| compound | symmetry | case | method | remark | result |
|---|---|---|---|---|---|
| tetragonal TiAg₄Se₄ | I4̄2m | electron carriers | HSE06 with spin–orbit coupling | - | Seebeck coefficient at 300 K (doping 1e+18 per cm³) -607 μV/K; Seebeck coefficient at 300 K (doping 1e+19 per cm³) -410 μV/K; Seebeck coefficient at 300 K (doping 1e+20 per cm³) -219 μV/K; Seebeck coefficient at 300 K (doping 1e+21 per cm³) -56 μV/K |
| rhombohedral ZrP₂Se₆ | R3 | - | r²SCAN+rVV10 | - | rms displacement at 298 K (Zr, c) 0.127 Å; rms displacement at 298 K (Zr, perpendicular to c) 0.100 Å; rms displacement at 298 K (P, c) 0.110 Å; rms displacement at 298 K (P, perpendicular to c) 0.103 Å; rms displacement at 298 K (Se, c) 0.130 Å; rms displacement at 298 K (Se, perpendicular to c) 0.121 Å |
| cubic MnNa₃H₆ | Fm3̄m | - | DFT-r2SCAN | - | energy above hull 14 meV/atom; cohesive energy 2.24 eV/atom; density 2.03 g/cm³ |
| hexagonal SnAu₂La | P6₃/mmc | - | DFT-r2SCAN | - | field gradient Vzz (La) 0.64 ×10²¹ V/m²; quadrupole coupling size (La) 3.18 MHz; field gradient Vzz (Au) -0.76 ×10²¹ V/m²; field gradient's asymmetry (Au) 0.00 |
| Sr2Au6GaSi | R-3m | - | DFT-r2SCAN | - | quadrupole coupling size (Au) 271 MHz; highest NQR line (Au) 138 MHz |
| luberoite (Pt₅Se₄) | - | - | DFT-r2SCAN | - | width of hyperbolic range 0.00 eV |
| Rb8I3Br4 | C2/m | - | r²SCAN+rVV10 shifted to the HSE06 gap | - | calculated onset above band gap 0.26 eV; onset of direct absorption at 10 per μm 0.85 eV; direct absorption at 589 nm 6.1 per μm; efficiency of an ideal solar cell 0.5 μm thick by direct absorption 8.1 % |
| orthorhombic Ca₆CoC₂N₇ | P2₁2₁2 | temp. 600 K | DFT-r2SCAN | - | lattice thermal conductivity within one 100 nm grain (a) 2.0 W/(m K); lattice thermal conductivity within one 100 nm grain (b) 1.2 W/(m K); lattice thermal conductivity within one 100 nm grain (c) 2.7 W/(m K) |
| monoclinic NiZnP₄O₁₂ | C2/c | temp. 600 K | r²SCAN+U | - | median free path (heat carriers) 7.0 nm; median speed (heat carriers) 3.0 km/s; median lifetime (heat carriers) 2.2 ps |
| rhombohedral K₂PbO₆H₆ | R3̄ | temp. 300 K | DFT-r2SCAN | - | median lifetime (heat carriers) 6.2 ps |
| tetragonal CoCa₂C | I4̄2d | - | DFT-r2SCAN | - | electrons outside the atoms per formula unit 0.05 |
| monoclinic PtBa₆P₂ | C2/m | - | r²SCAN+rVV10 | - | resistivity times mean free path along worst axis 216 ×10⁻¹⁶ Ω m² |
| tetragonal InCo₂MnC | P4/mmm | - | r²SCAN with spin–orbit coupling | - | orbital moments (spins along [1 1 0.85], Mn) 0.013 μB; orbital moments (spins along [1 1 0.85], Co) 0.059 μB; orbital moments (spins along [1 −1 0], Mn) 0.014 μB |
| W/InAlAs₂(001) stack | - | - | DFT-r2SCAN | - | interface energy 2.10 J/m² |
| rhombohedral Pu₃UNa₄S₈ | R3̄m | - | DFT-r2SCAN | - | volume 23.9 Å³ per atom |
| schafarzikite-type MgSb₂O₄ | - | Ni(Mg), Δμ at the growth limit of lowest defect ΔHf | r²SCAN with HSE06 band edges | - | formation energy with Fermi level at valence band top (charge +2) -0.37 eV; formation energy with Fermi level at valence band top (charge +1) -0.74 eV; formation energy with Fermi level at valence band top (charge 0) 0.00 eV |
| tetragonal CuLiCs₂Cl₆ | I4/mmm | - | r²SCAN+rVV10 shifted to the HSE06 gap | - | refractive index at 589 nm 0.88 |
| monoclinic FeH₂P₂O₇ | C2/c | temp. 300 K | r²SCAN+U | - | lattice thermal conductivity (a) 4.0 W/(m K); lattice thermal conductivity (b) 3.7 W/(m K); lattice thermal conductivity (c) 3.3 W/(m K) |
| chantalite (CaAl₂SiO₈H₄) | - | temp. 300 K | DFT-r2SCAN | - | lattice thermal conductivity in 100 nm grains 5.5 W/(m K); heat capacity weighted anharmonic linewidth percent of frequency 1.7 |
| monoclinic GeSeF | C2/m | - | r²SCAN+rVV10 shifted to the HSE06 gap | - | onset of direct absorption at 10 per μm 4.11 eV |
| tetragonal AlIrMg₂Ba | P4/mmm | - | DFT-r2SCAN | - | volume 25.3 Å³ per atom |
| hexagonal Al₃Pd₂FeTi₃ | P6̄2m | - | r²SCAN with spin–orbit coupling | - | orbital moments (spins along c, Fe) 0.014 μB; orbital moments (spins along a, Fe) 0.019 μB |
| Rb2NiF6 | Fm-3m | holes | HSE06 with spin–orbit coupling | The holes are so heavy that they may hop rather than move in bands, which the calculation assumes | Seebeck coefficient at 300 K (doping 1e+18 per cm³) 866 μV/K; Seebeck coefficient at 300 K (doping 1e+19 per cm³) 668 μV/K; Seebeck coefficient at 300 K (doping 1e+20 per cm³) 469 μV/K; Seebeck coefficient at 300 K (doping 1e+21 per cm³) 270 μV/K |
| monoclinic TiScNa₂S₄ | P2/m | - | r²SCAN shifted to the HSE06 gap | - | direct absorption at 589 nm 11 per μm |
| orthorhombic IrTiSc | Pnma | 193Ir Mössbauer resonance | DFT-r2SCAN | - | quadrupole splitting (Ir) 4.54 mm/s; field gradient Vzz (Ir) 28.8 ×10²¹ V/m²; field gradient's asymmetry (Ir) 0.36 |
| Ga₂AsP(100) [zincblende (110)]/Bi₂O₂Se(103) | - | - | r²SCAN+rVV10 with HSE06 band edges | - | conduction offset (film less substrate) 1.75 eV |
| cubic SnIrCoMg | F4̄3m | 193Ir Mössbauer resonance | DFT-r2SCAN | - | quadrupole splitting (Ir) 0.10 mm/s |
| cubic Cr₄AlAuS₈ | F4̄3m | - | r²SCAN with spin–orbit coupling | - | orbital moments (spins along c, Cr) -0.019 μB; orbital moments (spins along a, Cr) -0.018 μB |
| monoclinic Np₂InTl₃S₆ | C2/m | - | r²SCAN+rVV10 | - | field gradient's asymmetry (In) 0.11 |
| orthorhombic IrBaGe₂ | Cmcm | - | DFT-r2SCAN | - | field gradient Vzz (Ir) -6.51 ×10²¹ V/m²; field gradient's asymmetry (Ir) 0.92 |
| orthorhombic IrPtMg₂O₈ | Cmmm | - | DFT-r2SCAN | - | quadrupole coupling size (Ir) 391 MHz; highest NQR line (Ir) 196 MHz |
| monoclinic AgLa₃C | C2/m | - | DFT-r2SCAN | - | nearest neighbours (La–C) 2.59 Å; nearest neighbours (Ag–Ag) 2.89 Å |